Computed values

With r2SCAN molecular dynamics, we obtain for the recoil ejection of HfBr3 from the surface of a-HfO2 carrying 6.7 OH nm⁻², 6.7 nm⁻² of which were then replaced by Br (kick along the outward normal to the entire HfBr3 group with the ligands it shares with neighbours, 2 Hf–O and 1 Br–Hf surface bonds, Hf 2.07 Å beneath the top atom, cell area 1.19 nm², 0 K) (remark: not checked against measurements; it probably comes clear as an ion, and the cost of making it neutral is counted; a learned potential made the glass) an outward E_kin of HfBr3O after escape (estimate for 10.58 eV recoil) of 0.27 eV.